We ran HSE06 hybrid DFT on a vacancy–P defect pair (V_C–P_Si) in 4H-SiC (carbon and silicon sites both quasi-cubic, net magnetic moments of 1 and 0 μB for charge states +2 and +1 respectively, charge state +1 in a metastable configuration) (remark: such energies were too low in their lab check) and found that its photon energy of vertical emission on electron capture at charge +2, if radiative is 1.74 eV, its vertical optical ionization energy, electron to the conduction band, initial charge state +1 is 2.65 eV, its vertical emission energy for recombination of a valence band hole with the defect in charge state +1 is 0.50 eV and its optical ionization energy (vertical) for hole detrapping from charge +2 is 1.40 eV.
When interstitial B in BN (F-43m) (net spin 0 μB at charge +1 and 1 μB at charge 0, in a metastable form at charge +1) is calculated with HISS (remark: such values missed their lab check), the photon energy of vertical emission on electron capture at charge +1, if radiative is 0.84 eV, the vertical optical ionization energy, electron to the conduction band, initial charge state 0 is 4.73 eV, the vertical emission energy for recombination of a valence band hole with the defect in charge state 0 is 1.92 eV and the optical ionization energy (vertical) for hole detrapping from charge +1 is 5.81 eV.
When N on O's site in hexagonal La2O3 (P-3m1) (net spin 1 μB at charge +2 and 0 μB at charge +1) is calculated with HISS (remark: one charge is never the lowest (negative U); such values missed their lab check), the photon energy of vertical emission on electron capture at charge +2, if radiative is 1.92 eV and the vertical optical ionization energy, electron to the conduction band, initial charge state +1 is 4.59 eV.
We ran DD-r2SCAN on a Ca dopant on a Ga site in β-Ga2O3 (#12) (6-coordinate Ga site, mean Ga–O bond length 2.00 Å, spin-only moments 1 μB (charge 0) and 0 μB (charge -1)) (remark: such values missed their lab check) and found that its photon energy of vertical emission on electron capture at charge 0, if radiative is 2.53 eV and its vertical optical ionization energy, electron to the conduction band, initial charge state -1 is 5.19 eV.
We ran r2SCAN meta-GGA on a vacancy–C defect pair (V_O–C_O) in monoclinic HfO2 (on O bonded to 4 Hf at 2.20 Å on average and O bonded to 3 Hf at 2.08 Å on average, magnetization 1 μB per cell at charge +3 and 0 μB per cell at charge +2, not the lowest-energy form at charge +3) (remark: it has rearranged away from the named sites; one charge is never the lowest (negative U); the host also self-traps holes; such energies were too low in their lab check) and found that its vertical emission energy for recombination of a valence band hole with the defect in charge state +2 is 0.30 eV and its optical ionization energy (vertical) for hole detrapping from charge +3 is 2.23 eV.
We ran HSE06 hybrid DFT on a Ti dopant on a B site in c-BAs (spin magnetic moments of 1 and 2 μB in charge states 0 and -1, respectively) (remark: such energies were too low in their lab check) and found that its photon energy of vertical emission on electron capture at charge 0, if radiative is 0.43 eV, its vertical optical ionization energy, electron to the conduction band, initial charge state -1 is 0.49 eV, its vertical emission energy for recombination of a valence band hole with the defect in charge state -1 is 1.33 eV and its optical ionization energy (vertical) for hole detrapping from charge 0 is 1.39 eV.
When Sb on Y's site in cubic Y2O3 (Ia-3) (on the Y site with 6 O neighbours at a mean 2.28 Å, net spin 1 μB at charge +1 and 0 μB at charge 0) is calculated with r2SCAN meta-GGA (remark: one charge is never the lowest (negative U); such energies were too low in their lab check), the photon energy of vertical emission on electron capture at charge +1, if radiative is 1.39 eV and the vertical optical ionization energy, electron to the conduction band, initial charge state 0 is 3.95 eV.
When a Cr dopant on a Hf site in hafnium zirconium oxide (HfZrO4) (#7) (spin magnetic moments of 3 and 4 μB in charge states -1 and -2, respectively) is calculated with HISS (remark: the host also self-traps holes; such values missed their lab check), the vertical emission energy for recombination of a valence band hole with the defect in charge state -2 is 3.05 eV and the optical ionization energy (vertical) for hole detrapping from charge -1 is 6.23 eV.
When a P–Bi defect pair (P_Ge–Bi_Ge) in Ge (spin magnetic moments of 1 and 0 μB in charge states +1 and 0, respectively) is calculated with HISS (remark: one charge is never the lowest (negative U); it has rearranged away from the named sites; such values missed their lab check), the photon energy of vertical emission on electron capture at charge +1, if radiative is 0.23 eV and the optical ionization energy (vertical) for hole detrapping from charge +1 is 0.83 eV.
When a Se dopant on an O site in monoclinic ZrO2 (O site with Zr coordination number 3 and average bond distance 2.09 Å, supercell moment 0 μB for charge +4, 1 μB for charge +3, metastable atomic arrangement for charge +4) is calculated with HSE06 hybrid DFT (remark: it has rearranged away from the named sites; one charge is never the lowest (negative U); such energies were too low in their lab check), the photon energy of vertical emission on electron capture at charge +4, if radiative is 1.60 eV and the vertical optical ionization energy, electron to the conduction band, initial charge state +3 is 5.21 eV.
When a Ru dopant on a Ti site in rutile (TiO2) (spin magnetic moments of 1 and 2 μB in charge states +3 and +2, respectively) is calculated with HISS (remark: depends on the cell's size; such values missed their lab check), the photon energy of vertical emission on electron capture at charge +3, if radiative is 2.78 eV.
When Mo in an interstitial position in corundum (Al2O3) (spin magnetic moments of 1 and 2 μB in charge states +5 and +4, respectively) is calculated with DD-r2SCAN (remark: the same atoms are lower as another defect; an unsure charge correction; such values missed their lab check), the photon energy of vertical emission on electron capture at charge +5, if radiative is 7.71 eV, the vertical optical ionization energy, electron to the conduction band, initial charge state +4 is 10.04 eV, the vertical emission energy for recombination of a valence band hole with the defect in charge state +4 is 0.11 eV and the optical ionization energy (vertical) for hole detrapping from charge +5 is 2.44 eV.
When a Sb dopant on a N site in aluminum nitride (AlN) (spin-polarized, total moment 0 μB at charge state +4 and 1 μB at charge state +3, not the lowest-energy structure but a metastable one at charge state +3) is calculated with HSE06 hybrid DFT (remark: one charge is never the lowest (negative U); the spin is unsure; a lower electronic state was found; an unsure charge correction; such energies were too low in their lab check), the photon energy of vertical emission on electron capture at charge +4, if radiative is 3.52 eV and the optical ionization energy (vertical) for hole detrapping from charge +4 is 2.08 eV.
We ran HSE06 hybrid DFT on a vacancy–Si defect pair (V_Ga–Si_As) in gallium arsenide (GaAs) (spin magnetic moments of 0 and 1 μB in charge states 0 and -1, respectively) (remark: it has rearranged away from the named sites; the same atoms are lower as another defect; one charge is never the lowest (negative U); such energies were too low in their lab check) and found that its photon energy of vertical emission on electron capture at charge 0, if radiative is 0.11 eV and its optical ionization energy (vertical) for hole detrapping from charge 0 is 1.24 eV.
When N on O's site in bixbyite In2O3 (Ia-3) (net spin 1 μB at charge 0 and 0 μB at charge -1) is calculated with HISS (remark: the host also self-traps holes; such values missed their lab check), the vertical emission energy for recombination of a valence band hole with the defect in charge state -1 is 1.41 eV.
We ran DD-r2SCAN on Zn on Ga's site next to a vacancy of Ga in wurtzite GaN (P63mc) (net spin 3 μB at charge -1 and 2 μB at charge -2) (remark: the spin is unsure; the pair isn't bound at some charges; such values missed their lab check) and found that its photon energy of vertical emission on electron capture at charge -1, if radiative is 1.12 eV, its vertical optical ionization energy, electron to the conduction band, initial charge state -2 is 2.26 eV, its vertical emission energy for recombination of a valence band hole with the defect in charge state -2 is 1.43 eV and its optical ionization energy (vertical) for hole detrapping from charge -1 is 2.57 eV.
When a H–vacancy defect pair (H_i–V_O) in α-quartz SiO2 (spin magnetic moments of 0 and 1 μB in charge states +3 and +2, respectively) is calculated with DD-r2SCAN (remark: one charge is never the lowest (negative U); the pair isn't bound at some charges; an unsure charge correction; such values missed their lab check), the photon energy of vertical emission on electron capture at charge +3, if radiative is 3.09 eV, the vertical optical ionization energy, electron to the conduction band, initial charge state +2 is 7.94 eV, the vertical emission energy for recombination of a valence band hole with the defect in charge state +2 is 2.64 eV and the optical ionization energy (vertical) for hole detrapping from charge +3 is 7.49 eV.
When an O substitutional in cubic diamond (C) (spin magnetic moments of 1 and 0 μB in charge states +1 and 0, respectively) is calculated with HSE06 hybrid DFT (remark: the spin is unsure; may be a broken-symmetry spin state; such energies were too low in their lab check), the photon energy of vertical emission on electron capture at charge +1, if radiative is 2.30 eV, the vertical optical ionization energy, electron to the conduction band, initial charge state 0 is 3.96 eV, the vertical emission energy for recombination of a valence band hole with the defect in charge state 0 is 1.34 eV and the optical ionization energy (vertical) for hole detrapping from charge +1 is 3.00 eV.
When a Zn–N defect pair (Zn_Ga–N_O) in indium gallium zinc oxide (InGaZnO4) (#10) (cations ordered, O site, first shell of 2 Ga + 2 Zn with mean distance 1.99 Å, m_tot = 2 μB at q = 0 and 1 μB at q = -1, metastable (not lowest-energy) state at q = -1) is calculated with HISS (remark: one charge is never the lowest (negative U); the pair isn't bound at some charges; such values missed their lab check), the photon energy of vertical emission on electron capture at charge 0, if radiative is 1.19 eV, the vertical optical ionization energy, electron to the conduction band, initial charge state -1 is 3.22 eV, the vertical emission energy for recombination of a valence band hole with the defect in charge state -1 is 0.82 eV and the optical ionization energy (vertical) for hole detrapping from charge 0 is 2.86 eV.
When a C–Pt defect pair (C_i–Pt_Si) in Si (spin-polarized, total moment 1 μB at charge state +1 and 0 μB at charge state 0, not the lowest-energy structure but a metastable one at charge state +1) is calculated with DD-r2SCAN (remark: the same atoms are lower as another defect; the spin is unsure; such values missed their lab check), the photon energy of vertical emission on electron capture at charge +1, if radiative is 0.91 eV, the vertical optical ionization energy, electron to the conduction band, initial charge state 0 is 1.10 eV, the vertical emission energy for recombination of a valence band hole with the defect in charge state 0 is 0.05 eV and the optical ionization energy (vertical) for hole detrapping from charge +1 is 0.24 eV.
We ran DD-r2SCAN on a Cu dopant on a Hf site in HfSiO4 (#141) (spin magnetic moments of 4 and 3 μB in charge states +1 and 0, respectively) (remark: the same atoms are lower as another defect; the spin is unsure; such values missed their lab check) and found that its photon energy of vertical emission on electron capture at charge +1, if radiative is 5.85 eV and its optical ionization energy (vertical) for hole detrapping from charge +1 is 2.73 eV.
We ran HISS on an O-site vacancy in ceria (CeO2) (spin magnetic moments of 0 and 1 μB in charge states +2 and +1, respectively) (remark: such values missed their lab check) and found that its photon energy of vertical emission on electron capture at charge +2, if radiative is 0.29 eV, its vertical optical ionization energy, electron to the conduction band, initial charge state +1 is 2.27 eV, its vertical emission energy for recombination of a valence band hole with the defect in charge state +1 is 2.01 eV and its optical ionization energy (vertical) for hole detrapping from charge +2 is 3.99 eV.
We ran HISS on vanadium (V, which isn't a vacancy) on Sn's site in rutile SnO2 (P42/mnm) (net spin 1 μB at charge 0 and 2 μB at charge -1) (remark: such values missed their lab check) and found that its photon energy of vertical emission on electron capture at charge 0, if radiative is 0.16 eV, its vertical optical ionization energy, electron to the conduction band, initial charge state -1 is 2.15 eV, its vertical emission energy for recombination of a valence band hole with the defect in charge state -1 is 1.90 eV and its optical ionization energy (vertical) for hole detrapping from charge 0 is 3.89 eV.
We ran HISS on a Nb dopant on a Mg site in magnesium oxide (MgO) (spin magnetic moments of 0 and 1 μB in charge states +3 and +2, respectively) (remark: such values missed their lab check) and found that its photon energy of vertical emission on electron capture at charge +3, if radiative is 3.40 eV, its vertical optical ionization energy, electron to the conduction band, initial charge state +2 is 6.10 eV, its vertical emission energy for recombination of a valence band hole with the defect in charge state +2 is 1.71 eV and its optical ionization energy (vertical) for hole detrapping from charge +3 is 4.41 eV.